{"compound": "gaseous WSCl", "system": "name: chlorosulfidotungsten", "method": "ωB97M-V//ωB97X-D3(BJ)", "remark": "a ground state's spin is unsure", "energy change of the anion on relaxation from the neutral geometry [eV]": -0.15}
{"compound": "gaseous Rh(PF3)2", "system": "name: bis(trifluorophosphine)rhodium", "method": "ωB97M-V//ωB97X-D3(BJ)", "energy change of the anion on relaxation from the neutral geometry [eV]": -0.71}
{"compound": "gaseous ZrClI", "system": "name: chloroiodozirconium", "method": "ωB97M-V//ωB97X-D3(BJ)", "remark": "a ground state's spin is unsure", "energy change of the anion on relaxation from the neutral geometry [eV]": -0.16}
{"compound": "gaseous MnO3", "system": "name: manganese trioxide", "method": "ωB97M-V//ωB97X-D3(BJ)", "energy change of the anion on relaxation from the neutral geometry [eV]": -0.06}
{"compound": "gaseous Fe(CO)3(NH3)", "system": "name: amminetricarbonyliron", "method": "ωB97M-V//ωB97X-D3(BJ)", "remark": "spin-contaminated", "energy change of the anion on relaxation from the neutral geometry [eV]": -0.33}
{"compound": "gaseous FeBr(CO)2", "system": "name: bromodicarbonyliron", "method": "ωB97M-V//ωB97X-D3(BJ)", "remark": "a ground state's spin is unsure; spin-contaminated", "energy change of the anion on relaxation from the neutral geometry [eV]": -0.44}